First-principles data

Crystal & System & Method & Result \\
\hline
monoclinic HfO2 (P21/c) & clamped to the polar phase's (011) plane at +2% biaxial strain, in its own lowest orientation & r2SCAN+rVV10 & mean Bader charge of Hf 2.72 e; mean Bader charge of O -1.36 e \\
Pca2₁ Hf0.5Zr0.5O2 & (011) film at +1% biaxial strain, one quasi-random Hf16Zr16O64 cell & r2SCAN+rVV10 & mean Bader charge of Hf 2.73 e; mean Bader charge of Zr 2.69 e; mean Bader charge of O -1.36 e \\